First-principles data

Ag2CuVTe4 in P-42m; r2SCAN+rVV10 shifted to the HSE06 gap; refractive index at 589 nm (across c) 3.03; refractive index at 589 nm (along c) 3.93